DFT results

LaRhPF (P4/nmm), P_Rh^{×}, 32-atom supercell
functional: PBEsol+DMFT
maximum dynamically screened moment of a d shell in the paramagnetic state: 0.062 μ_B
largest instantaneous d-shell magnetic moment: 1.214 μ_B

Mg2MnGaN4 (Pmn21), neutral Ga-on-Mn antisite, 32-atom cell
functional: PBEsol+DMFT
maximum dynamically screened moment of a d shell in the paramagnetic state: 1.765 μ_B
largest instantaneous d-shell magnetic moment: 2.346 μ_B